[r²SCAN] amorphous InGaZnO4, O atom (bonded to 3 In; 2.53 Å from the defect) at an O vacancy holding one H (charge +1; as H on metal; the missing O was bonded to 3 In and 1 Ga; nearest metals In at 1.9 Å, In at 2.1 Å, Ga at 2.4 Å, In at 2.4 Å and Ga at 3.3 Å) (remark: such values missed their lab check; a learned potential made the glass; includes a lasting rearrangement of the glass): ¹⁷O QCC (C_Q) = 5.74 MHz, asymmetry parameter of the nuclear quadrupole interaction = 0.05